First-principles data

compound & space group & system & theory & remark & result \\
\hline
electron attachment to an isolated Si(SiCl$_3$)Cl molecule with dissociation into neutral SiCl and the SiCl$_3$⁻ anion & - & - & CCSD(T)//ωB97X-D3(BJ) & not checked against measurements & thermochemical onset at 0 K -0.35 eV \\
SiH(OSiH$_3$)$_2$-SiH$_3$(aq) & - & starting species, no attack yet on the dash-marked bond & ωB97M-V/SMD//B3LYP-D4 & - & Wiberg bond index of the Si–Si bond to the leaving group 0.93; partial charge on the central Si from IAO population analysis 1.24 e; IAO partial charge of the leaving silicon atom 0.31 e; highest occupied MO energy -9.711 eV; ε$_{LUMO}$ (orbital may be diffuse) 0.897 eV \\
amorphous Si3N4 with 4.3 NH2 and 4.3 NH per nm² & - & reaction Mo(CO)6 → MoC6O6(NH2)* (in which the surface's Si-N bond parts, with what it took from the surface in brackets) at a full inhibitor layer of CF3COOH (bound by CF3COOH + NH2* → C2O2F3* + NH3; 3.4 per nm²), less one molecule per cell,, 1.16 nm² cell, gas at 10 Pa & transition-state theory on HSE06-D3(BJ)//r2SCAN+rVV10 & not checked against measurements; its edge-sharing tetrahedra may be unusually reactive; one patch of a glass that a learned potential made; the slab has a lower form; with estimated vibrations & log10(r$_{net}$ / s⁻¹) per site at 150 °C, competing reactions neglected -20.5; log10(r$_{net}$ / s⁻¹) per site at 250 °C, competing reactions neglected -16.7; log10(r$_{net}$ / s⁻¹) per site at 350 °C, competing reactions neglected -14.0 \\
a-InGaZnO$_4$ (low density, 5.53 g/cc) & - & O atom (bonded to 3 Ga; 2.67 Å from the defect) at an O vacancy holding two H (charge 0; as two H on metals; the missing O was bonded to 1 In and 2 Ga; nearest metals Ga at 1.6 Å, In at 2.2 Å, Ga at 2.5 Å, Zn at 2.9 Å and Ga at 3.6 Å) & r2SCAN & not checked against measurements; a learned potential made the glass; with the core hole its sign may differ & initial-state O 1s binding energy relative to the average for oxygen in the defect-free film 0.64 eV; O 1s binding energy shift without final-state effects, relative to the same atom in the absence of the defect -0.12 eV \\
zinc-blende SiGe & F-43m & B on Ge's site next to interstitial H, an ordered alloy, charge -1, spin 1/2, about C3v symmetry, nucleus: Si with 1 B at 2.05 Å and 3 Ge at 2.40 to 2.44 Å, 4.05 Å from the atom with the most spin, mean of 3 alike & HSE06 & this charge is never the stable one; probably depends on the cell's size; the isotropic part lacks core polarization & Si-29 contact hyperfine constant 8.57 MHz; anisotropic part b of the silicon-29 hyperfine interaction (where A∥ = a + 2b) -0.58 MHz \\
Si(001)-(2×1):H & - & reaction GaCH3(g) + H* → GaH(CH3)* (insertion in a surface bond) at a surface Si atom, calculated in a cell of 2.36 square nanometers & RPBE//r2SCAN+rVV10 & not checked against measurements & binding energy of the reactant to the surface (negative if bound) -0.04 eV; product energy relative to the isolated reactants -0.70 eV \\
gaseous IrO2H & - & name: hydridodioxoiridium & ωB97M-V//ωB97X-D3(BJ) & - & Ir 5d component of the MO hosting the attached electron after geometry relaxation of the anion 52 %; O 2p component of the MO hosting the attached electron after geometry relaxation of the anion 47 %; excess-electron orbital RMS radius (optimised anion) 1.5 Å \\
the gas-phase reaction [GaMe2I]2 → 2 GaMe2I & - & - & CCSD(T)//PBE0-D3(BJ) & - & enthalpy of dissociation at 298 K 95.8 kJ/mol \\
bixbyite-structure In$_2$O$_3$(111) fluorinated to 3.4 F per nm² & - & reaction In(CH3)2* + F* + CH4(g) → In(CH3)3* + HF(g) at a top In atom (originally bonded to 3 O and 3 F), simulation cell with a 1.78 nm² cross-section parallel to the surface & RPBE//r2SCAN+rVV10 & not checked against measurements; a state may be metastable & ΔE$_{uptake}$ of the ligand 2.14 eV \\
gas-phase reaction BCl2(OSiMe3) → BCl2 + OSiMe3 & - & - & a collision-limit estimate on PBE0-D3(BJ) & not checked against measurements & log10 of an upper bound on the high-pressure rate constant in s⁻¹ at 200 °C -47.6; log10 of an upper bound on the high-pressure rate constant in s⁻¹ at 300 °C -35.8; log10 of an upper bound on the high-pressure rate constant in s⁻¹ at 400 °C -27.5 \\
electron attachment to an isolated SeCl(SH) molecule with dissociation into neutral SeCl and the SH⁻ anion & - & - & r2SCAN-D4//ωB97X-D3(BJ) & not checked against measurements & thermochemical onset at 0 K 0.20 eV \\
gallium zinc oxide (amorphous, 5 Ga per 1 Zn) & - & O atom (bonded to 3 Ga at 1.82 to 1.92 Å), sample 2, generated by quenching, no defect introduced & HSE06 on r2SCAN geometries & such values missed their lab check; a learned potential made the glass & ¹⁷O quadrupole coupling C_Q (eQV_zz/h) 4.63 MHz \\